DFT results

unsupported (1̄11) nanosheet comprising 6 cationic layers of m-HfO₂ (P21/c), unpassivated, 44 Å² cell containing 2 Sm_Hf and 1 oxygen vacancy, dopants in the first cation layer at the surface by LDA on r²SCAN+rVV10 geometries (remark: not checked against measurements) => solution energy (taking up bixbyite Sm2O3 and giving off monoclinic HfO2) -0.560 eV per Sm, doping-induced change in the vacuum level difference (dopant-side surface minus opposite surface) -1.27 eV